When WGeSi (space group I4mm) (-1% biaxial strain in the (001) plane) is calculated with DFT-PBE, the density of states within about 0.2 eV of the Fermi level is 0.167 states/eV per atom and the mean Fermi velocity is 5.080 10⁵ m/s. We ran revPBE on GaVCGe (space group P3m1) (under 1.5 GPa pressure) and found that its density of states within about 0.2 eV of the Fermi level is 0.613 states/eV per atom and its spin polarisation near the Fermi level is -19.38 %. When ordered Na0.5Li0.5AuGe (space group Imm2) (+1.6% biaxial strain parallel to (100)) is calculated with PBE+D3, the density of states within about 0.2 eV of the Fermi level is 0.265 states/eV per atom. We ran DFT-PBEsol on fcc calcium (space group Fm-3m) and found that its density of states within about 0.2 eV of the Fermi level is 1.138 states/eV per atom, its Drude plasma energy (mean over directions) is 4.493 eV and its resistivity times mean free path, ρλ (mean over directions) is 10.90 10⁻¹⁶ Ω m². We ran vdW-DF-C09 on Bi2RuScO6 (space group P4/mmm) (at 8 GPa) and found that its density of states within about 0.2 eV of the Fermi level is 0.461 states/eV per atom, its spin polarisation near the Fermi level is -11.98 % and its largest spin moment on one atom is 0.475 μB. When ZrTiSi2 (space group Pmmn) (on the lattice of ZrTiGe2) is calculated with rSCAN, the density of states within about 0.2 eV of the Fermi level is 0.404 states/eV per atom. We ran LAK on Ba2BiTaO6 (space group P4/mmm) (under 12 GPa pressure) and found that its density of states within about 0.2 eV of the Fermi level is 0.092 states/eV per atom. We ran rVV10 on ZrSnTe4 (space group P-3m1) (+1% biaxial strain parallel to (0001)) and found that its density of states within about 0.2 eV of the Fermi level is 0.388 states/eV per atom. When Ba2RuPbO6 (space group P4/mmm) (under uniaxial strain of +1.2% in the [100] direction) is calculated with DFT-PBE (remark: doubtful), the density of states within about 0.2 eV of the Fermi level is 0.174 states/eV per atom and the spin polarisation near the Fermi level is -27.67 %. When MnFe3N (space group Pm-3m) (under uniaxial strain of -1% in the [110] direction) is calculated with revPBE, the density of states within about 0.2 eV of the Fermi level is 1.141 states/eV per atom, the spin polarisation near the Fermi level is -9.43 % and the largest spin moment on one atom is 3.393 μB. When Cd2PI (space group R-3m) is calculated with DFT-PBE, the density of states within about 0.2 eV of the Fermi level is 0.209 states/eV per atom and the mean Fermi velocity is 5.097 10⁵ m/s. When MgTiCo6C2 (space group P4/mmm) (-2% uniaxial strain along [100]) is calculated with DFT-r2SCAN (remark: doubtful: the average over energy may be far from the value at the Fermi level itself, and can even change the other way), the density of states within about 0.2 eV of the Fermi level is 0.440 states/eV per atom. When Si2CGe (space group P3m1) (under uniaxial strain of -3.6% in the [0001] direction) is calculated with LDA (VWN), the density of states within about 0.2 eV of the Fermi level is 0.195 states/eV per atom and the mean Fermi velocity is 4.455 10⁵ m/s. We ran LDA (VWN) on face-centered cubic titanium and found that its density of states within about 0.2 eV of the Fermi level is 1.658 states/eV per atom and its mean Fermi velocity is 3.608 10⁵ m/s. We ran DFT-PBEsol on PbBi2RuO6 (space group Pmm2) and found that its density of states within about 0.2 eV of the Fermi level is 0.228 states/eV per atom. When Al2Cu (space group P-3m1) (+3% biaxial strain parallel to (11-20)) is calculated with DFT-PBE, the density of states within about 0.2 eV of the Fermi level is 0.255 states/eV per atom, the mean Fermi velocity is 10.38 10⁵ m/s, the energy relative to the unstrained cell is 14.46 meV/atom and the mean in-plane stress, positive in tension is 4.946 GPa.